DFT results

| Compound | Symmetry | Case | Theory | Remark | Result | expt. |
|---|---|---|---|---|---|---|
| YScIn2N4 | Cm | +2% biaxial strain in the (100) plane, other dimensions held | PBEsol | - | calculated Eg^dir 0.969 eV | - |
| FeMgBaH6 | F-43m | - | PBEsol | doubtful; without LO-TO splitting | highest optical phonon frequency at Γ 1702 cm⁻¹ | - |
| Pb2ZrTiO6 | Amm2 | +3% biaxial strain in the (001) plane | MACE-MPA-0 (machine-learned potential) | - | E_strained − E_unstrained 19.12 meV per atom; average in-plane stress (σxx + σyy)/2 (tensile > 0) 6.868 GPa | - |
| PdPt3Ge2Si2 | Pm | biaxial ε∥ = +0.75%, (010) plane | PET-MAD-S 1.6 (machine-learned potential) | - | V/N 15.8 Å³/atom | - |
| Co3SrO4 | P1 | - | PBE+U | - | magnetic moment 0.00 μB/atom | - |
| ordered Hf0.5Ti0.5O2 | I-4m2 | biaxial ε∥ = -2%, (100) plane | PBE | - | cell parameter along the c axis 9.960 angstrom; mass density 6.335 g/cm3; average nearest-neighbor distance ⟨dNN⟩ 1.976 angstrom; shortest center-to-vertex distance in the Hf coordination polyhedron 2.003 angstrom; distance from hafnium to the furthest atom in its first coordination sphere 2.187 angstrom; strain perpendicular to the (100) plane 1.558 % | unstrained Hf0.5Ti0.5O2 (Pbcn): density 7.21 g/cm³ |
| GaAlNP | R3m | at 5 GPa | PET-MAD-S 1.6 (machine-learned potential) | without LO-TO splitting | highest optical phonon frequency at Γ 711 cm⁻¹ | - |
| AlGa2As3 | P3m1 | - | r2SCAN | - | calculated band gap Eg 1.31 eV | - |